Within DFT-r2SCAN, the Sc-Zr-Fe compound Sc2ZrFe (No. 63) (remark: metallic, and in good metals electrons carry most of the heat) is found to have a bulk over shear modulus of 2.18, a longitudinal sound speed of 5.01 km/s, a transverse sound speed of 2.67 km/s, a mean sound speed of 2.99 km/s, a Debye temperature of 325 K and a minimum lattice thermal conductivity of 0.77 W/(m K).
the Pd-Ag-Al compound Pd4AgAl (No. 123) was studied in DFT-r2SCAN (remark: metallic, and in good metals electrons carry most of the heat), where its bulk over shear modulus equals 3.05, its longitudinal sound speed equals 4.71 km/s, its transverse sound speed equals 2.25 km/s, its mean sound speed equals 2.53 km/s, its Debye temperature equals 306 K and its minimum lattice thermal conductivity equals 0.84 W/(m K).
the manganese tin boride Mn8Sn2B3 (No. 59) was studied in DFT-r2SCAN (remark: metallic, and in good metals electrons carry most of the heat), where its bulk over shear modulus equals 1.40, its longitudinal sound speed equals 5.49 km/s, its transverse sound speed equals 3.32 km/s, its mean sound speed equals 3.67 km/s, its Debye temperature equals 466 K and its minimum lattice thermal conductivity equals 1.2 W/(m K).
Within r2SCAN+rVV10, the tantalum selenide TaSe3 (No. 11) (remark: metallic, and in good metals electrons carry most of the heat) is found to have a bulk over shear modulus of 1.62, a longitudinal sound speed of 3.25 km/s, a transverse sound speed of 1.89 km/s, a mean sound speed of 2.10 km/s, a Debye temperature of 224 K and a minimum lattice thermal conductivity of 0.50 W/(m K).
Sc4PdCu2Al (R-3m) was studied in DFT-r2SCAN (remark: metallic, and in good metals electrons carry most of the heat), where its bulk over shear modulus equals 2.39, its longitudinal sound speed equals 5.42 km/s, its transverse sound speed equals 2.81 km/s, its mean sound speed equals 3.15 km/s, its Debye temperature equals 358 K and its minimum lattice thermal conductivity equals 0.90 W/(m K).
Within DFT-r2SCAN, the Mg-Rh-Cu compound Mg6Rh2Cu (No. 136) (remark: metallic, and in good metals electrons carry most of the heat) is found to have a bulk over shear modulus of 2.88, a longitudinal sound speed of 4.98 km/s, a transverse sound speed of 2.42 km/s, a mean sound speed of 2.72 km/s, a Debye temperature of 317 K and a minimum lattice thermal conductivity of 0.83 W/(m K).
NbRuRhPd (Pmmm) was studied in DFT-r2SCAN (remark: metallic, and in good metals electrons carry most of the heat), where its bulk over shear modulus equals 1.86, its longitudinal sound speed equals 6.27 km/s, its transverse sound speed equals 3.50 km/s, its mean sound speed equals 3.90 km/s, its Debye temperature equals 474 K and its minimum lattice thermal conductivity equals 1.2 W/(m K).
Within DFT-r2SCAN, CeUSbN2 (No. 107) (remark: metallic, and in good metals electrons carry most of the heat) is found to have a bulk over shear modulus of 1.77, a longitudinal sound speed of 4.04 km/s, a transverse sound speed of 2.30 km/s, a mean sound speed of 2.55 km/s, a Debye temperature of 283 K and a minimum lattice thermal conductivity of 0.67 W/(m K).